First-principles data

Within LAK with a full core hole on r²SCAN geometries, the mean spectrum of 32 random O atoms in amorphous InGaZnO4 quenched at 270 K/ps (defects: none, broadening: 1 eV, energy calibration: ZnO peak (expt.)) (remark: such values missed their lab check; a learned potential made the glass) is found to have an oxygen K-edge XAS onset (0.25 Mb cross-section threshold) of 531.77 eV, an intensity-weighted mean energy of the O K-edge absorption (528–548 eV) of 538.42 eV and an O K-edge XAS peak position (only peak) of 534.2 eV.
Within r²SCAN with half a core hole, an O atom (of a hydroxyl; neighbours Ga at 2.12 Å (which has 5 O), In at 2.23 Å (5 O), In at 2.25 Å (5 O); H at 0.989 Å; 0.99 Å from the defect) at interstitial H (charge +1; as a hydroxyl; nearest metals In at 2.4 Å, Ga at 2.6 Å, In at 2.7 Å, In at 2.9 Å and Ga at 3.2 Å) in amorphous oxide of In and Ga in the atomic ratio 3:1 (1 eV broadening, energies calibrated against the measured ZnO peak) (remark: such values missed their lab check; a learned potential made the glass) is found to have an oxygen K-edge XAS onset (0.25 Mb cross-section threshold) of 533.49 eV, an intensity-weighted mean energy of the O K-edge absorption (528–548 eV) of 539.72 eV, a location of the 1st of 2 maxima in the O K-edge absorption cross-section of 534.9 eV and an O K-edge XAS peak position (peak 2 of 2) of 539.9 eV.
An O atom (neighbours Ga at 1.84 Å (which has 4 O), Ga at 1.84 Å (4 O), Zn at 1.99 Å (4 O)) in amorphous oxide with a metal composition of In:Ga:Zn = 4:2:3 (melt-quench model no. 3, without defects, 1 eV smearing, energy calibration from the experimental ZnO peak position) was studied in r²SCAN with half a core hole (remark: such values missed their lab check; a learned potential made the glass), where its oxygen K-edge XAS onset (0.25 Mb cross-section threshold) equals 532.79 eV, its intensity-weighted mean energy of the O K-edge absorption (528–548 eV) equals 539.08 eV and its O K-edge XAS peak position (only peak) equals 537.3 eV.
Within LAK with a full core hole on r²SCAN geometries, an O atom (neighbours In at 2.01 Å (which has 4 O), In at 2.09 Å (5 O), In at 2.12 Å (5 O)) in amorphous oxide with a metal composition of In:Ga:Zn = 2:1:1 (melt-quench model no. 1, without defects, 1 eV smearing, energy calibration from the experimental ZnO peak position) (remark: such values missed their lab check; a learned potential made the glass) is found to have an oxygen K-edge XAS onset (0.25 Mb cross-section threshold) of 531.16 eV, an intensity-weighted mean energy of the O K-edge absorption (528–548 eV) of 538.17 eV, a location of the 1st of 3 maxima in the O K-edge absorption cross-section of 532.5 eV, an O K-edge XAS peak position (peak 2 of 3) of 536.0 eV and an energy of the 3rd of 3 peaks in the O K-edge XAS spectrum of 537.8 eV.
A random O atom in amorphous oxide with a metal composition of In:Ga:Zn = 1:3:6 (defect-free) was studied in r²SCAN with half a core hole (remark: such values missed their lab check; a learned potential made the glass), where its mean O K-edge leading-edge position at 0.25 Mb for the 5 sites with 1 Ga and 3 Zn in the first coordination shell (1 eV broadening, calibrated to the experimental ZnO peak position) equals 532.54 eV, its onset energy E_onset of the O K absorption edge at 0.25 Mb (average of the 6 sites with a first coordination shell of 1 In, 1 Ga and 2 Zn, 1 eV broadening, calibrated against the measured ZnO peak) equals 532.06 eV, its mean O K-edge leading-edge position at 0.25 Mb for the 3 sites with 1 In and 3 Zn in the first coordination shell (1 eV broadening, calibrated to the experimental ZnO peak position) equals 531.81 eV, its O K-edge XAS centroid (528–548 eV, 1 eV broadening, calibrated to the measured ZnO peak, averaged over 32 sites) equals 538.94 eV, its minimum over 32 sites of the intensity-weighted mean energy of the O K-edge absorption in the 528–548 eV range, with 1 eV broadening and calibration to the measured ZnO peak equals 538.37 eV and its max E_centroid across 32 sites for O K-edge XAS (528–548 eV, 1 eV broadening, calibrated on the measured ZnO peak) equals 539.20 eV.
Within r²SCAN with half a core hole, an O atom (neighbours Zn at 1.95 Å (which has 4 O), Zn at 2.03 Å (4 O), Zn at 2.10 Å (4 O), In at 2.12 Å (4 O); 2.12 Å from the defect) at an O vacancy (charge +2; the missing O was bonded to 2 In and 2 Zn; nearest metals Zn at 2.0 Å, Zn at 2.4 Å, In at 2.4 Å, In at 2.7 Å and Zn at 3.0 Å) in amorphous oxide with a metal composition of In:Ga:Zn = 5:1:6 (1 eV broadening, energies calibrated against the measured ZnO peak) (remark: such values missed their lab check; a learned potential made the glass) is found to have an oxygen K-edge XAS onset (0.25 Mb cross-section threshold) of 531.19 eV, an intensity-weighted mean energy of the O K-edge absorption (528–548 eV) of 538.56 eV, a location of the 1st of 4 maxima in the O K-edge absorption cross-section of 533.7 eV, an O K-edge XAS peak position (peak 2 of 4) of 535.6 eV, an energy of the 3rd of 4 peaks in the O K-edge XAS spectrum of 537.8 eV and an O K-edge XANES peak energy (peak 4 of 4) of 541.4 eV.
Within r²SCAN with half a core hole, an O atom (neighbours In at 2.04 Å (which has 4 O), In at 2.09 Å (5 O), In at 2.14 Å (4 O)) in In2O3 in the amorphous phase (melt-quench model no. 3, without defects, 1 eV smearing, energy calibration from the experimental ZnO peak position) (remark: such values missed their lab check; a learned potential made the glass) is found to have an oxygen K-edge XAS onset (0.25 Mb cross-section threshold) of 530.98 eV, an intensity-weighted mean energy of the O K-edge absorption (528–548 eV) of 538.08 eV, a location of the 1st of 5 maxima in the O K-edge absorption cross-section of 532.6 eV, an O K-edge XAS peak position (peak 2 of 5) of 535.3 eV, an energy of the 3rd of 5 peaks in the O K-edge XAS spectrum of 536.6 eV and an O K-edge XANES peak energy (peak 4 of 5) of 538.8 eV.
Within r²SCAN with a full core hole, an O atom (neighbours Ga at 1.86 Å (which has 4 O), In at 2.09 Å (5 O), In at 2.17 Å (6 O), In at 2.60 Å (6 O)) in amorphous In-Ga-Zn oxide (In:Ga:Zn = 3:1:1) (defect-free, quenched sample 3, 1 eV broadening, energy scale calibrated to ZnO's measured peak) (remark: such values missed their lab check; a learned potential made the glass) is found to have an oxygen K-edge XAS onset (0.25 Mb cross-section threshold) of 531.99 eV, an intensity-weighted mean energy of the O K-edge absorption (528–548 eV) of 538.45 eV, a location of the 1st of 3 maxima in the O K-edge absorption cross-section of 534.7 eV, an O K-edge XAS peak position (peak 2 of 3) of 537.9 eV and an energy of the 3rd of 3 peaks in the O K-edge XAS spectrum of 544.2 eV.